| Compound | Symmetry | Method | Calculated band gap [eV] |
|---|---|---|---|
| Na₂AgO₂ | Immm | r2SCAN | 0.57 |
| SrTiF₆ | I4/m | HSE06 | 7.17 |
| BiMn3O6 | P-1 | HSE06 | 0.93 |
| Mo2TcB2 | P4/mbm | r2SCAN | 0.00 |
| Sc3CHS2 | R3m | r2SCAN+rVV10 | 0.66 |
| MgFeGa | Cmcm | r2SCAN | 0.00 |
| La₄SbO₄I | C2/m | r2SCAN | 0.66 |
| MgRu2Te5 | Imm2 | r2SCAN+rVV10 | 0.00 |
| NbCoB | Cmcm | r2SCAN | 0.00 |
| NaCr₃Se₅ | Cmcm | HSE06 | 0.00 |
| BaZnO₂ | P3₁21 | HSE06 | 3.94 |
| B₃O₃N | P6₃/m | HSE06 | 5.91 |